First-principles data

the gas-phase reaction Co(MeCp)(C2H4)2 → Co(MeCp)(C2H4) + C2H4; ωB97M(2)//PBE0-D3(BJ) (remark: this method missed its lab check; far from the other functionals); bond dissociation enthalpy at 298 K 237.9 kJ mol⁻¹
intermediate in the aqueous cleavage of the Si-Si bond of Si(OH)3-SiH3 (a cluster model of silicon) by two HF, 3 further explicit waters, etchant at 1 mol/L, its parts already together, associative path; at this point: adduct; ωB97M-V/SMD//B3LYP-D4; Si-Si WBO (bond to leaving group) 0.89; partial charge on the central Si from IAO population analysis 1.56 e; IAO charge q(Si) of the leaving atom 0.28 e; Si-F WBO (newly formed bond) 0.48
the reaction SiFCH3* → CH3* + SiF* on Si-terminated tetragonal WSi2(112); harmonic transition-state theory on rev-vdW-DF2 (remark: this method missed its lab check on barriers; the surface itself rearranges); log10 of the reverse rate coefficient in s⁻¹ per surface site at 300 °C, for unit coverages of the reacting species 1.3
aluminum nitride, H-on-N substitution, -2 charge state, H relaxes to an interstitial-like position next to the vacated site; r2SCAN + T-matrix (remark: not checked against measurements; the defect's scattering is probably a little low; a weak resonance can come from the cell's size; its structure depends on the supercell's size); phonon-scattering resonance frequency f_res 4.3 THz
surface reaction CH3C(C)CH2_ads → CH3C(C)CH_ads + H_ads on single-crystal Ir(111); harmonic transition-state theory on rev-vdW-DF2 (remark: this method missed its lab check on barriers); log10 of the forward rate coefficient in s⁻¹ at 200 °C 7.1; log10 of the forward rate coefficient in s⁻¹ at 300 °C 8.2; log10 of the forward rate coefficient in s⁻¹ at 400 °C 9.0; log10 of the reverse rate coefficient in s⁻¹ per surface site at 300 °C, for unit coverages of the reacting species 7.5
dissociative electron capture by gaseous Co(SiH3)(CO) to form the Co(SiH3)⁻ anion and neutral CO; CCSD(T)//ωB97X-D3(BJ) (remark: not checked against measurements; a ground state's spin is unsure); 0 K thermochemical threshold energy 0.60 eV
transition state of the gas-phase ligand exchange Ru(EtCp)2 + Al(CH3)3 → Ru(EtCp)(CH3) + Al(EtCp)(CH3)2, step 2 of 2 on the singlet surface; ωB97X-D3(BJ); magnitude of ν_imag 87 cm^-1; d(Ru–Al) of the additional bond between the reactants 2.55 Å; Ru-Al MBO (additional reactant–reactant bond) 0.41; Hirshfeld charge of the first reactant fragment 0.28 e
tetragonal hafnium silicate (I41/amd, no. 141), P-on-Si substitution neighboring a H interstitial defect, charge 0, Cs symmetry, local vibrational mode: the 3rd highest of 6, a bend or wag of H across its bond to P; PBEsol at r2SCAN's lattice (remark: may lie within the host's longitudinal optical band); vibrational frequency in the harmonic approximation 1054 cm^-1
amorphous InGaZnO4, O atom (bonded to 1 In, 1 Ga and 2 Zn; 3.40 Å from the defect) at interstitial H (charge +1; as a hydroxyl; nearest metals Zn at 2.3 Å, Zn at 2.3 Å, Zn at 2.6 Å, Zn at 2.6 Å and In at 2.8 Å); LAK on r2SCAN geometries (remark: such values missed their lab check; a learned potential made the glass); electric quadrupole coupling constant C_Q of the O-17 nucleus 1.88 MHz
reaction CH3NC(CH3)NCH2* + O* → CH3NC(CH3)NCH* + OH* on the Ru(10-11) surface; rev-vdW-DF2; dTS(C-H), breaking bond 1.39 Å; length of the forming H-O bond in the transition state 1.29 Å; magnitude of the TS imaginary frequency with the slab atoms held fixed 1565 cm^-1; net atomic Bader charges summed over the adsorbate in the transition state -1.22 e; ZPE difference between transition state and initial state -0.12 eV
gas-phase dissociative electron attachment e⁻ + AlMe2(CF3) → AlMe(CF3)⁻ + CH3; CCSD(T)//ωB97X-D3(BJ) (remark: not checked against measurements); 0 K thermochemical threshold energy 1.76 eV
ionization of [NbOF2(OH)(H2O)2] in water to its conjugate base [NbOF2(OH)2(H2O)]⁻ and H⁺; ωB97M-V/SMD//B3LYP-D4 with 12 explicit outer waters (remark: this method missed its lab check; the method's mean absolute error on like measurements is 1.6 log units); pK_a at 25 °C 3.9; standard molar Gibbs energy of reaction at 25 °C 22.1 kJ mol⁻¹
Fe in place of Ti paired with a vacancy of O at the head-to-tail 90° domain wall on (101) in tetragonal PbTiO3, charge +1, defect at (0.5, 0.5, 0.5) and (0.5, 0.5, 0) of the non-polar parent's cell, one defect per 89 Å² of wall; LDA on r2SCAN+rVV10 geometries (remark: not checked against measurements; the periodic cell distorts the wall's potential step; uncorrected for its images' field, which can attract the wall); defect binding energy at the domain wall, where positive values favour binding 0.193 eV; absolute value of the defect energy difference between the two domains 0.235 eV
gas-phase dissociative ionization e⁻ + Se(OH)(OEt) → Se(OEt)⁺ + OH + 2 e⁻; r2SCAN-D4//ωB97X-D3(BJ) (remark: not checked against measurements); 0 K thermochemical threshold energy 11.22 eV
neutral F atom interacting with a neutral Zr atom in vacuum, lowest state found, impact parameter b = 0, vs. Ecm; scalar-relativistic CCSD(T) (remark: not checked against measurements); distance of closest approach r0 at E = 1000 eV 0.4497 Å
dissociation of gaseous BrCN⁺ into CBr and N⁺, parent molecule: cyanogen bromide; ωB97M-V//ωB97X-D3(BJ) (remark: not checked against measurements); D(0 K) 10.98 eV
In2O3 with an amorphous structure, O atom (bonded to 4 In; 3.62 Å from the defect) at interstitial H (charge -1; as a hydroxyl; nearest metals In at 2.7 Å, In at 2.9 Å, In at 2.9 Å, In at 3.0 Å and In at 3.2 Å); r2SCAN meta-GGA (remark: not checked against measurements; a learned potential made the glass; the structure isn't a minimum in HSE06; it may ionize in a larger cell; metals trap two of the electrons, and in HSE06 such forms are almost never as stable as charge +1; includes a lasting rearrangement of the glass; without the cell's charged background, about 0.2 eV higher per unit of positive charge; with the core hole its sign may differ); initial-state O 1s core-level shift (CLS) from the mean O binding energy in the defect-free film -0.23 eV; O 1s BE shift (initial state only, same atom, defective minus pristine) -0.15 eV
gas-phase dissociative electron attachment e⁻ + RhCp(NMe3) → RhCp⁻ + NMe3; ωB97M-V//ωB97X-D3(BJ) (remark: not checked against measurements); 0 K thermochemical threshold energy 0.60 eV
cubic nickel monoaluminide (Pm-3m, no. 221), unsupported (110) film with a thickness of 1.21 nm, made, [1-10] transport, 6 ML slab, 300 K; PBEsol on rescaled r2SCAN geometries (remark: not checked against measurements); conductance per unit width in the ballistic limit 13.9 G₀/nm; area-normalized ballistic conductance 0.890 ×10¹⁵ S/m²; ballistic conductance per area normalized to the bulk value 0.863; conductivity relative to bulk at the same constant relaxation time 0.784
gas-phase reaction Si(NMe2)3(acac) → Si(NMe2)3 + acac, acac: acetylacetonato; CCSD(T)//PBE0-D3(BJ) (remark: not checked against measurements); bond dissociation enthalpy at 298 K 427.7 kJ mol⁻¹
hydrogen interstitial defect in amorphous In-Ga-Zn oxide of metal composition In:Ga:Zn = 3:2:1, sample #7, 174 atoms; r2SCAN + transition-state theory (remark: a learned potential made the glass; the activation energy is too high, to judge by measurements); log10 of the defect diffusion coefficient in cm²/s for charge state +1 at 100 °C -19.0; log10 of the defect diffusion coefficient in cm²/s for charge state +1 at 200 °C -15.1; log10 of the defect diffusion coefficient in cm²/s for charge state +1 at 300 °C -12.6; log10 of the defect diffusion coefficient in cm²/s for charge state +1 at 400 °C -10.8
neutral Mn atom interacting with a neutral Ta atom in vacuum, zero of energy at infinitely separated atoms, lowest electronic state obtained; scalar-relativistic CCSD(T) (remark: not checked against measurements); interaction potential at an internuclear distance of 0.9 Å 206.1 eV
wurtzite GaN containing 25 at.% scandium relative to total cations, (0001) film, -1% biaxial strain, one Ga36Sc12N48 SQS, single-domain; DFT-LDA (remark: not checked against measurements); piezoelectric tensor element e33 1.29 C/m2; piezoelectric tensor element e31 -0.61 C/m2; piezoelectric tensor element e15 -0.35 C/m2; clamped-film piezoelectric coefficient e31,f -1.18 C/m2
the aqueous cleavage of the Hf-O bond of Hf(OH)3-OZr(OH)3 (a cluster model of doped or mixed HfO2) by OH⁻, 3 further explicit waters, etchant at 1 mol/L, hydrolysis; ωB97M-V/SMD//B3LYP-D4 (remark: this method missed its lab check; includes the metal's uptake of water; the metal may hold too few waters; forms with a further bridge, which can be much lower, were left out); electronic energy of the entrance-channel complex relative to the separated-reactant asymptote -196.9 kJ mol⁻¹; classical barrier height for Hf–O bond rupture relative to separated reactants -144.7 kJ mol⁻¹; product complex (PC) electronic energy relative to infinitely separated reactants -165.9 kJ mol⁻¹